[DFT (PBEsol)] monoclinic In2Cu2Sn (No. 15), (001) surface, slab thickness = 8.6 Å: work function = 4.12 eV
[HISS] trigonal Y3Pd2Zn (No. 164), (10-10) surface, slab thickness = 8.5 Å: work function = 3.29 eV
[DFT (PBEsol)] orthorhombic Sc3Se (No. 63), (001) surface, slab thickness = 12.7 Å: work function = 3.26 eV
[DFT (LDA)] tetragonal NbRhAu (No. 107), (110) surface, slab thickness = 11.9 Å: work function = 5.18 eV
[SOGGA] orthorhombic Rh6CuAl5 (No. 65), (010) surface, slab thickness = 18.8 Å: work function = 4.88 eV
[TASK] monoclinic CrTi2Te4 (No. 12), (110) surface, slab thickness = 7.2 Å (remark: doubtful): work function = 4.62 eV
[DFT (r2SCAN)] monoclinic BaRh2Si2 (No. 14), (010) surface, slab thickness = 10.0 Å: work function = 3.36 eV
[DFT (PBEsol)] orthorhombic Sc2SbSe (No. 62), (100) surface, slab thickness = 16.9 Å: work function = 4.16 eV